Simulation summary

| Crystal | Symmetry | Functional | V/N [Å3/atom] |
|---|---|---|---|
| LaAuGa2 | Cmcm | DFT-HSE06 | 21.0 |
| CoNiCuAl2 | P3m1 | PET-OMat-S (machine-learned potential) | 13.3 |